Computed values

| Crystal | Space group | Case | Method | Remark | Result |
|---|---|---|---|---|---|
| γ-InSe (R3m) with Br on 2% of the Se sites (3.4×10²⁰ cm⁻³) | - | bulk layered crystal, periodic array of neutral dopants, site beside 3 In (in its layer's upper half, along z), at the undoped r2SCAN+rVV10 lattice, site symmetry 3m, no spin-orbit coupling | LAK on r²SCAN+rVV10 geometries | not checked against measurements; another form is close in energy, and other methods may prefer it; the sampled k-points may miss some valleys | Fermi level above the conduction band edge (undoped host with as many electrons in jellium) 0.607 eV |
| interstitial B at the Σ5 (310)[001] symmetric tilt grain boundary in CsCl-type NiAl | - | one B per 0.52 nm² of grain boundary, 0 K tensile test along the boundary normal without Poisson contraction, 112-site bicrystal, smallest width 5.7 Å, boundary separation 13 Å, strain referenced to the pristine bicrystal length, tensile positive | GGA-PBEsol | not fully relaxed | normal stress (at 18.75% strain) 15.2 GPa; normal stress (at 19.5% strain) 14.8 GPa; normal stress (at 21% strain) 15.3 GPa |
| the aqueous cleavage of the Si-Si bond of SiF3-SiF3 (a cluster model of silicon) by water | - | 3 further explicit waters, in pure water, associative path | PBE0-D3(BJ)/SMD//B3LYP-D4 | this method missed its lab check | Gibbs energy of the third intermediate relative to the separated reactants (with the bond broken and a new group on the center, 25 °C) 23.0 kJ/mol; Gibbs energy of the product complex relative to the separated reactants (25 °C) -104.3 kJ/mol |
| hydroxylated α-phase Al2O3(0001) at 15.3 bridging OH per nm² | - | reaction O-H* + Ta(NtBu)(NMe2)3 → O-Ta(NtBu)(NMe2)2* + HNMe2 (first ligand exchange), A_cell = 1.37 nm² | HSE06-D3(BJ)//r²SCAN+rVV10 | not checked against measurements; other bonds change too | reaction energy (from the separated reactants to the separated products) -1.80 eV |
| α-cristobalite SiO2(101) with 4.9 single silanols per nm² | - | band of the O-H stretch of weakly hydrogen-bonded OH bonded to Si (one mode per cell) at the reacting site after the step O-H* + SiH2I2 → O-SiH2I* + HI, 1.6 nm² cell | r²SCAN+rVV10 | the product may have lower forms | mean length of the stretching bonds 0.967 Å; Cartesian force constant between the bond's two atoms (along the bond) 46.8 eV/Å²; hydrogen-bond length from H to I 2.83 Å |
| amorphous In-Ga-Zn oxide (In:Ga:Zn = 2:1:2) | - | In atom (with a share of the trapped electrons; neighbours O at 2.22, 2.26, 2.32 and 2.35 Å; nearest metal Zn at 2.97 Å; 1.72 Å from the defect) at an O vacancy (charge 0; the missing O was bonded to 3 In and 1 Zn; nearest metals In at 1.7 Å, Zn at 1.8 Å, In at 2.1 Å, In at 2.6 Å and Zn at 3.5 Å) | HSE06 on r²SCAN geometries | such values missed their lab check, which had only other elements; a learned potential made the glass | quadrupole coupling C_Q of ¹¹⁵In -192 MHz; field-gradient asymmetry η 0.65 |
| lone lead adatom on suspended monolayer 1H-MoSe2 with one Mo and three of its coordinating Se atoms missing, cut from the upper surface | - | - | HSE06+rVV10 on r²SCAN+rVV10 geometries | the same calculation in r2SCAN+rVV10 missed its lab check | binding energy (at its deepest site, against the free atom, positive if bound) 3.43 eV; energy relative to the free atom (at the transition state for passing through) -2.33 eV; energy relative to an adatom on the pristine sheet (at its deepest site) -2.35 eV; energy relative to an adatom on the pristine sheet (at the transition state for passing through) -1.26 eV |
| SiH2I2* → SiH2I* + I* step on Ni-terminated δ-Ni2Si(100), indexed with b < a < c, at an Cl precoverage of 5.7 nm⁻² | - | slab cell with a surface area of 1.05 nm² | rev-vdW-DF2 | - | Si-I distance in the transition state (breaking bond) 3.35 Å; magnitude of the transition state's imaginary frequency (rigid slab) 53 cm-1; net Bader charge on the adsorbate in the transition state 0.13 e; zero-point correction to the forward barrier -0.03 eV |
| clean (110) surface of InP | - | surface In atom (bonded to 3 P, and to Ru of the adsorbate; 0.2 Å below the adsorbate-free surface's top heavy atom) beside reacted RuO4 (split into O3Ru (on In and P) and O (on In and P)), 0.68 nm⁻² coverage | HSE06 ΔSCF on r²SCAN+rVV10 geometries | its lab check passed, but had no case like this; other products may be lower | core-level In 3d5/2 binding-energy shift (relative to the substrate's own line) -0.41 eV |
| Mo(110) (clean) | - | band of the antisymmetric deformation of CH3 bonded to O (2 modes per cell) at the reacting site before the step OMe* + H* → MeOH (earlier: MeOH dissociates at a bond to H), 1.1 nm² per periodic cell | r²SCAN+rVV10 | not checked against measurements | infrared intensity (per cell, field normal to the surface) 0.2 km/mol |
| amorphous InGaZnO4 of low density (4.75 g/cm³) | - | O atom (bonded to 2 In and 1 Ga; 3.83 Å from the defect) at an O vacancy holding one H (charge -1; as H on metal; the missing O was bonded to 3 In; nearest metals In at 1.7 Å, In at 1.7 Å, In at 2.2 Å, Zn at 3.1 Å and Zn at 3.3 Å) | LAK on r²SCAN geometries | such values missed their lab check; a learned potential made the glass; it may ionize in a larger cell; metals trap two of the electrons, and in HSE06 such forms are almost never as stable as charge +1 | quadrupole coupling C_Q of ¹⁷O -3.80 MHz |
| zincblende gallium monoarsenide | - | oxygen-silicon pair (O(As)–Si(Ga)), charge -1, spin 1/2, about Cs symmetry, nucleus: Ga with 4 As at 2.46 to 2.48 Å, 4.48 Å from the atom with the most spin, mean of 2 alike | r²SCAN on HSE06 geometries | this charge is never the stable one | net spin on the atom (in its Voronoi cell) 0.029 electrons |
| alpha-quartz germanium(IV) oxide | P3121, No. 152 | germanium-site magnesium, total spin moment of 0 μB in the 0 charge state and 1 μB in the -1 charge state, with a metastable structure in the -1 charge state | DD-r²SCAN + one-dimensional multiphonon theory with HSE06 coupling | it has rearranged away from the named sites; one vibration describes it poorly; from an extrapolated curve; such values missed their lab check badly, and real capture can be far faster | direct multiphonon capture cross-section at 300 K (electron capture at charge 0) 7.4e-18 cm² |
| HfZrO4 (hafnium zirconate) | Pc, No. 7 | lanthanum-yttrium pair (La(Hf)–Y(Zr)), polar orthorhombic phase, Hf and Zr in alternate (001) planes, charge -1, spin 1/2, about C1 symmetry, nucleus: Zr with 7 O at 2.04 to 2.22 Å, 3.19 Å from the atom with the most spin | DD-PBE0 on HSE06 geometries | this charge is never the stable one; the defect's images may have set the spin's place; the isotropic part lacks core polarization | axial ⁹¹Zr hyperfine coupling b (A∥ = a + 2b) -0.34 MHz |
| a-InGaZnO (In:Ga:Zn = 3:1:2) | - | O atom (bonded to 3 In and 1 Zn; 3.60 Å from the defect) at interstitial H (charge +1; as a hydroxyl; nearest metals Zn at 2.3 Å, Zn at 2.5 Å, Zn at 2.8 Å, Ga at 3.1 Å and Zn at 3.1 Å) | LAK on r²SCAN geometries | such values missed their lab check; a learned potential made the glass | quadrupole coupling C_Q of ¹⁷O -3.11 MHz |
| interstitial H defect in the near-interface region of a SiO2/4H-SiC(11-20) stack | - | 6.8 Å deep in the 4H-SiC at interface 1, +1 charge state bonded to 1 C + 1 Si, -1 charge state bonded to 4 Si | r²SCAN | one site in one model; its depth differs with its charge; the same calculation in HSE06 missed its lab check | transition level above valence band of 4H-SiC (+1/-1) 1.40 eV |
| single Al atom on freestanding pristine monolayer 1H-MoTe2 | - | - | HSE06+rVV10 on r²SCAN+rVV10 geometries | the same calculation in r2SCAN+rVV10 missed its lab check; at its deepest site the atom has taken the place of one Mo, which it pushed off | binding energy (at its deepest site, against the free atom, positive if bound) 2.56 eV |
| a-In2O3 | - | In atom (bonded to 6 O at 2.09 to 2.37 Å) (the higher in coupling of 2 such), melt-quench model no. 7, without defects | LAK on r²SCAN geometries | such values missed their lab check, which had only other elements; a learned potential made the glass | quadrupole coupling C_Q of ¹¹⁵In -223 MHz |
| hexagonal Ti5Si3 (pentatitanium trisilicide) | P63/mcm, No. 193 | silicon-site niobium, chemical potentials bounded by the elemental phases or spontaneous vacancy formation, competing compounds not considered | PBEsol on r²SCAN geometries | not checked against measurements | solution energy (Ti-rich, Nb from bulk Nb) 1.38 eV; solution energy (Si-rich, Nb from bulk Nb) 3.62 eV |
| reconstructed m-HfO2(001) (initially bare) with 2.8 per nm² of O→2 Cl substitutions | - | recoil ejection of Cl from the surface, T = 0 K, cell area A = 1.06 nm², E_recoil = 7.568 eV, outward and ⊥ surface, Cl bound to 3 substrate Hf atoms, height −2.26 Å relative to the topmost atom, single trajectory | r²SCAN molecular dynamics | - | kinetic energy of the Cl along the normal (at 8.37 fs) 7.21 eV; kinetic energy of the Cl along the normal (at 17.2 fs) 6.29 eV; kinetic energy of the Cl along the normal (at 25.15 fs) 5.28 eV; kinetic energy of the Cl along the normal (at 35.73 fs) 4.12 eV; kinetic energy of the Cl along the normal (at 47.66 fs) 3.24 eV; kinetic energy of the Cl along the normal (at 58.66 fs) 2.68 eV |
| individual Os atom on an uncovered GaN(10-10) substrate | - | - | rev-vdW-DF2 | the same calculation in r2SCAN+rVV10 missed its lab check on barriers; the adatom is metastable, as it's lower once it enters or rearranges the surface; it may sink or react before it hops; assumes that the spin changes freely along the path; functionals disagree on its spin | hopping diffusion barrier in the easiest direction 0.685 eV; hopping diffusion barrier in the second easiest direction 2.113 eV |
| a-InGaZnO (In:Ga:Zn = 1:1:4) | - | random atom, defect-free | r²SCAN ΔSCF | not checked against measurements; a learned potential made the glass | core-level Ga 2p binding-energy shift (relative to its element's mean in the defect-free film, mean over 12 sites) 0.00 eV; core-level Ga 2p binding-energy shift (relative to its element's mean in the defect-free film, lowest of 12 sites) -0.40 eV; core-level Ga 2p binding-energy shift (relative to its element's mean in the defect-free film, highest of 12 sites) 0.45 eV; scatter (1σ) of the core-level Ga 2p binding-energy shift (over 12 sites) 0.25 eV; core-level In 3d binding-energy shift (relative to its element's mean in the defect-free film, mean over 12 sites) -0.05 eV; core-level In 3d binding-energy shift (relative to its element's mean in the defect-free film, lowest of 12 sites) -0.31 eV |
| clean monoclinic ZrO2(001) | - | ordered monolayer of the sulfonic acid C12H26O3S (R-SO3H → RSO3* + H*, R = dodecyl, H* on a surface anion), molecular coverage 2.48 nm⁻², 2 per periodic cell | rev-vdW-DF2 | this kind of calculation missed its lab check; such changes were mostly too negative; the surface may rebuild to a lower form; includes a rearrangement of the surface | change in work function on coating (the step in the vacuum level, with no band bending) -1.05 eV |
| a-InGaZnO (In:Ga:Zn = 1:3:2) | - | Zn atom (bonded to 5 O; 3.68 Å from the defect) at an O vacancy holding one H (charge +1; as H on metal; the missing O was bonded to 2 In, 1 Ga and 1 Zn; nearest metals In at 2.0 Å, Zn at 2.1 Å, In at 2.4 Å, Ga at 3.0 Å and Ga at 3.3 Å) | r²SCAN | not checked against measurements; a learned potential made the glass; without the cell's charged background, about 0.2 eV higher per unit of positive charge; with the core hole its sign may differ | initial-state Zn 1s binding-energy shift (relative to its element's mean in the defect-free film) 0.20 eV; initial-state Zn 1s binding-energy shift (relative to the same atom without the defect) 0.05 eV |